aluminum nitride (AlN), oxygen at an interstitial site, +1 charge state with 1 unpaired e⁻ | PBEsol | d(O–N) for the 2nd closest N atom: 2.49 angstrom | O–N stretching force constant for the 2nd nearest N atom: 3.6 eV/Å²
a-In–Ga–Zn–O with cation ratio In:Ga:Zn = 1:2:1, O atom (neighbours Ga at 1.86 Å (which has 4 O), In at 2.13 Å (5 O), In at 2.23 Å (5 O), In at 2.31 Å (6 O); 2.62 Å from the defect) at an O vacancy (charge +2; the missing O was bonded to 1 In and 2 Ga; nearest metals Ga at 2.0 Å, In at 2.4 Å, Ga at 2.6 Å, Zn at 2.6 Å and In at 3.2 Å) | r2SCAN with half a core hole (remark: such values missed their lab check; a learned potential made the glass; includes a lasting rearrangement of the glass) | defect-induced shift of the same atom's O K-edge onset: 0.44 eV | O K-edge XAS centroid shift vs. the same atom in the defect-free structure: 0.18 eV
β-Si3N4 [P63/m], Ti on Si's site next to a vacancy of N, charge -3, spin 1, on the N site with 3 Si at a mean 1.74 Å, about Cs symmetry, nucleus: Si with 4 N at 1.65 to 1.76 Å, 3.31 Å from the atom with the most spin, mean of 2 alike | HSE06 (remark: the ground state is unsure; the isotropic part lacks core polarization) | isotropic ²⁹Si hyperfine parameter A<sub>iso</sub>: -22.8 MHz | ²⁹Si dipolar hyperfine coupling T (A∥ = a<sub>iso</sub> + 2T): -1.03 MHz
BH<sub>2</sub>OH(ads) on Mo(110) | rev-vdW-DF2 | vibrational zero-point energy change accompanying adsorption: 0.01 eV | adsorbate net charge from Bader charge analysis: -0.66 e | adsorption-induced work function shift Δφ for a surface area of 1.12 nm² per adsorbate: -0.31 eV | harmonic ν<sub>max</sub> of the adsorbate: 3595 1/cm